First-principles data

Pb4SSeTe2 (010) surface in C2/m, no. 12, 6.6 Å film by HSE06 => calculated smallest direct gap 0.581 eV
HfCo$_2$P$_2$(10$\bar{1}$1) surface in P$\bar{3}$m1, 13.9 Å thick by rMS-RPBEl => work function 4.17 eV
In$_3$GaAl$_2$P$_6$ in Pm, neutral P vacancy defect ($\mathrm{Vac_{P}}$) (site 2 of 6), 24 atoms per supercell, pure elements as reference by SevenNet-l3i5 (machine-learned potential) => formation energy 2.37 eV
MnNi$_6$Sb in P$\bar{6}$m2 by r²SCAN (remark: not the ground state; doubtful) => formation energy -0.11 eV/atom
NbMo$_5$Ir$_2$ in P$\bar{4}$m2, Ti substituting for Mo ($\mathrm{Ti_{Mo}}$) (site 1 of 2), on 1 of 20 sublattice sites by r2SCAN+rVV10 => density of states within about 0.4 eV of the Fermi level 0.953 states/eV per atom
Cs$_2$MgCl$_4$(100) surface in I4/mmm, 10.1 Å thick by MS-PBEl => ionization energy 5.64 eV
Ge$_5$Si$_7$ in Pm, Sb substituting for Ge ($\mathrm{Sb_{Ge}}$) (site 1 of 5), on 1 of 10 sublattice sites by SG4 (remark: doubtful: it includes the strain energy of another functional's geometry) => substitution energy 0.94 eV
MgZrPdCu in F-43m, (110) surface, 11.3 Å film by HSE06 => calculated band gap 0.00 eV